Crystal, Symmetry, Case, Theory, Remark, ΔE_f [eV]
Ge₅Si₂C, "Cm, No. 8", "neutral Si(C), 32-atom cell, μ_i = μ_i(pure element)", MACE-MPA-0 (machine-learned potential), -, -1.5
HfZrPtS₆ (hafnium zirconium platinum sulfide), "P3m1, No. 156", "neutral Vac(S) (site 3 of 6), 36-atom cell, μ_i = μ_i(pure element)", HSE06+D3(BJ), doubtful: it includes the strain energy of another functional's geometry, 4.5
Nb3Rh7, P-1, "neutral N interstitial, 30-atom cell, Nb-rich", DFT-PBEsol, -, -0.4
Mg₄Ag₃Sn intermetallic, "R3̄m, No. 166", "neutral Vac(Sn), 32-atom cell, μ_i = μ_i(pure element)", PET-MAD-S 1.6 (machine-learned potential), -, 0.5
La₂PdZn₄Ga₃ intermetallic, "P4̄m2, No. 115", "neutral Vac(La), 30-atom cell, μ_i = μ_i(pure element)", hybrid DFT (HSE06), doubtful: it includes the strain energy of another functional's geometry, 4.3
TaWMo₂S₈ (tantalum tungsten molybdenum sulfide), "Pm, No. 6", "neutral Mo(S) (site 5 of 8), 24-atom cell, μ_i = μ_i(pure element)", r²SCAN+rVV10, -, 4.6
Ce2NiGa10, I4/mmm, "neutral Ga interstitial, 26-atom cell, from the pure elements", PET-OMat-S (machine-learned potential), -, 1.9
NaSrLaBr₆ (sodium strontium lanthanum bromide), "P3, No. 143", "neutral Laᵢ, 27-atom cell, μ_i = μ_i(pure element)", PBEsol+D3, doubtful: it includes the strain energy of another functional's geometry, 1.5
Mg₇Sc intermetallic, "I4/mmm, No. 139", "neutral Sc(Mg) (next to 10 Mg and 2 Sc), 72-atom host supercell, Mg-rich regime", vdW-DF2, doubtful: it includes the strain energy of another functional's geometry, 0.5
Rh₇Ga intermetallic, "Fm3̄m, No. 225", "neutral Bᵢ, 32-atom host supercell, Ga-rich regime", DFT (r2SCAN), doubtful, 0.3
Al₄Ga₃BN₈, "Cm, No. 8", "neutral Vac(Al) (site 3 of 3), 32-atom cell, μ_i = μ_i(pure element)", r²SCAN+D3(BJ), "doubtful: the cell, or its vacuum, may be too small for this result", 8.1
BaRhAl₆ intermetallic, "P4/mmm, No. 123", "neutral Al(Rh), 32-atom cell, μ_i = μ_i(pure element)", DFT (LDA), doubtful: it includes the strain energy of another functional's geometry, 2.0
Ca₂MnPd₉ intermetallic, "P4/mmm, No. 123", "neutral Pd(Ca), 24-atom cell, μ_i = μ_i(pure element)", MACE-MPA-0 (machine-learned potential), -, 2.1
RuNiCu₄Al₆ intermetallic, "P4mm, No. 99", "neutral Vac(Al) (site 6 of 6), 48-atom cell, μ_i = μ_i(pure element)", OFR2, doubtful: it includes the strain energy of another functional's geometry, 3.4
ScPd₁₄Ag intermetallic, "P4/mmm, No. 123", "neutral Sc(Pd) (site 3 of 5), 32-atom cell, μ_i = μ_i(pure element)", hybrid DFT (HSE06), doubtful: it includes the strain energy of another functional's geometry, -4.2
LaPdIn, P31m, "neutral La vacancy, 27-atom cell, from the pure elements", PET-OMat-S (machine-learned potential), -, 2.7